formula & symmetry & case & functional & remark & highest-frequency Γ mode without LO–TO splitting [cm-1] \\
\hline
calcium lanthanum tantalum oxide Ca$_2$LaTaO$_6$ & R$\bar{3}$ & - & r2SCAN & without LO-TO splitting & 764 \\
titanium tin carbide Ti$_3$SnC & Pm$\bar{3}$m & - & GAM & without LO-TO splitting & 595 \\
LiLa$_2$TaS$_4$O$_2$ & P1 & - & r2SCAN & without LO-TO splitting & 665 \\
gallium aluminum nitride GaAl$_4$N$_5$ & Imm2 & -0.5% strain applied along the [100] axis & PBEsol & without LO-TO splitting & 778 \\
Ba3HfZrSnO9 & P3m1 & - & r2SCAN & without LO-TO splitting & 789 \\
La-Rh-Au compound La$_2$Rh$_3$Au & R$\bar{3}$m & - & MACE-MPA-0 (machine-learned potential) & without LO-TO splitting & 200 \\
Bi$_2$OS$_2$ & P4/nmm & - & LDA & without LO-TO splitting & 470 \\
RhSn2 & Fm-3m & - & PET-OMAD-S (machine-learned potential) & without LO-TO splitting & 161 \\
La-Au-Ga compound LaAuGa$_6$ & P4/mmm & -1% isotropic strain within the (100) plane & r2SCAN & without LO-TO splitting & 255 \\
HgZn$_5$S$_5$Se & P3m1 & - & r2SCAN & without LO-TO splitting & 338 \\
barium lithium silicide BaLiSi & P6$_3$/mmc & - & HSE06 & without LO-TO splitting & 317 \\
sodium tin gallium fluoride NaSnGaF$_6$ & P312 & - & PBEsol & without LO-TO splitting & 501 \\